When a neutral Bi-on-Zr antisite in Hf3Zr3ZnBi2 in P31m (27-atom cell, from the pure elements) is calculated with r2SCAN+SOC (remark: doubtful: it includes the strain energy of another functional's geometry), the defect formation enthalpy ΔH_f is 2.5 eV.
When trigonal Ge2K2O7Pb2 in P-3, no. 147 is calculated with GGA-PBEsol, the V/N is 18 Å3/atom.